Within r2SCAN+rVV10, rock-salt ZnO (stress-free, space group Fm-3m) (remark: not checked against measurements) is found to have an average length of the bonds to zinc of 2.129 Å, a d_min of Zn bonds of 2.129 Å, a Zn effective coordination number of 6, a greatest distance of any Zn atom from its ideal site of 0.00 Å and a greatest distance of any O atom from its ideal site of 0.00 Å.